First-principles data

clean cobalt (0001) surface, ordered monolayer of the amine C12H27N (R-NH2 → RNH2*, R = dodecyl), 3.81 × 10¹⁴ molecules/cm², 1 per cell; optB88-vdW on rev-vdW-DF2 geometries (remark: not checked against measurements; uncertain by about 0.2 μB); ΔM_spin of the FM slab upon adsorption -0.2 μB per molecule